DFT results

[DFT (LDA)] ScIr2In (Fm-3m), neutral Sc-on-In antisite, 32-atom cell, from the pure elements (remark: doubtful: it includes the strain energy of another functional's geometry): formation energy E_f = -1.59 eV
[DFT-r2SCAN] Ca2AgIn(110) surface (Fm-3m, no. 225), 7.9 Å film: work function φ = 3.32 eV
[DFT-PBEsol] WPt12Cu3 (P4/mmm, no. 123), Ni incorporated on the Pt sublattice (site 5 of 5), 4.17% Ni: D(E) averaged from about 0.4 eV below to about 0.4 eV above E_F = 0.889 states/eV per atom, spin polarization near the Fermi level = -3.03 %, cell spin magnetic moment = 0.938 μB, largest local spin magnetic moment μ_spin = 0.527 μB
[DFT-PBEsol] Na4AgCl5 (R-3m, no. 166): lowest optical-branch frequency at the BZ center (negative for an imaginary mode) = 47.21 cm-1, average high-frequency dielectric constant = 2.942, n_∞ (orientational average) = 1.715, double refraction (n_e − n_o) = -0.049